Crystal  Symmetry  Case  Method  Result
Zn$_2$Cd$_2$Se$_3$Te  P3m1  -  Stillinger-Weber (force field)  shear modulus (Hill average) 27.54 GPa; Young's modulus (Hill average) 71.64 GPa; elastic constant C11 103.8 GPa; elastic constant C12 45.03 GPa; elastic constant C13 36.74 GPa; elastic constant C33 96.44 GPa
Sr3PbH2  Cmcm  -  DFT (PBEsol)  shear modulus (Hill average) 18.63 GPa; Young's modulus (Hill average) 45.93 GPa; Poisson's ratio (Hill average) 0.232; longitudinal speed of sound in a polycrystal 3.295 km/s; transverse speed of sound in a polycrystal 1.946 km/s; elastic Debye temperature 215.2 K
CoAgRb$_2$Cl$_6$  P-3m1  -  r2SCAN meta-GGA  shear modulus (Hill average) 5.95 GPa; Young's modulus (Hill average) 15.48 GPa; elastic constant C11 30.56 GPa; elastic constant C12 9.11 GPa; elastic constant C13 1.66 GPa
GaPd$_2$Sc  Cmcm  -  MACE-MPA-0 (machine-learned potential)  shear modulus (Hill average) 41.26 GPa; Young's modulus (Hill average) 109.4 GPa; Poisson's ratio (Hill average) 0.325; longitudinal speed of sound in a polycrystal 4.448 km/s; transverse speed of sound in a polycrystal 2.264 km/s; elastic Debye temperature 294.4 K
HfSe$_2$  Pa-3  -  optPBE-vdW  shear modulus (Hill average) 34.44 GPa; Young's modulus (Hill average) 91.19 GPa; energy relative to the Pnma structure 43.37 meV/atom; Poisson's ratio (Hill average) 0.324; longitudinal speed of sound in a polycrystal 4.150 km/s
InMo$_3$C$_2$  P6$_3$/mmc  -  PET-OMat-S (machine-learned potential)  shear modulus (Hill average) 83.37 GPa; Young's modulus (Hill average) 215.8 GPa; elastic constant C11 273.2 GPa; elastic constant C12 86.15 GPa; elastic constant C13 140.6 GPa; elastic constant C33 316.1 GPa
AgGa2S3Cl  Cm  -  PET-MAD-S 1.6 (machine-learned potential)  shear modulus (Hill average) 15.96 GPa; Young's modulus (Hill average) 41.22 GPa; Poisson's ratio (Hill average) 0.291; longitudinal speed of sound in a polycrystal 3.761 km/s; transverse speed of sound in a polycrystal 2.042 km/s; elastic Debye temperature 236.9 K
V3Pt5  P4/mmm  -  PET-OMat-S (machine-learned potential)  shear modulus (Hill average) 100.4 GPa; Young's modulus (Hill average) 261.5 GPa; elastic constant C11 429.5 GPa; elastic constant C12 88.99 GPa; elastic constant C13 150.0 GPa; elastic constant C33 347.6 GPa
RhRb$_5$TeO$_2$  P4/mmm  on the lattice of Rb5RhSeO2  r2SCAN meta-GGA  shear modulus (Hill average) 11.37 GPa; Young's modulus (Hill average) 29.93 GPa; elastic constant C11 47.17 GPa; elastic constant C12 11.45 GPa; elastic constant C13 17.04 GPa; elastic constant C33 61.76 GPa
InNi$_5$P  P4/mmm  -  SevenNet-l3i5 (machine-learned potential)  shear modulus (Hill average) 54.13 GPa; Young's modulus (Hill average) 146.6 GPa; elastic constant C11 228.2 GPa; elastic constant C12 140.9 GPa; elastic constant C13 132.7 GPa; elastic constant C33 234.0 GPa
AuCaAs  P-62m  -  PET-OMAD-S (machine-learned potential)  shear modulus (Hill average) 33.15 GPa; Young's modulus (Hill average) 87.19 GPa; energy relative to the P-6m2 structure -10.35 meV/atom; Poisson's ratio (Hill average) 0.315; longitudinal speed of sound in a polycrystal 3.811 km/s; transverse speed of sound in a polycrystal 1.981 km/s
V$_2$BiGaO$_8$  P-1  -  PET-OMAD-S (machine-learned potential)  shear modulus (Hill average) 41.28 GPa; Young's modulus (Hill average) 107.0 GPa; Poisson's ratio (Hill average) 0.295; longitudinal speed of sound in a polycrystal 4.799 km/s; transverse speed of sound in a polycrystal 2.586 km/s; elastic Debye temperature 381.9 K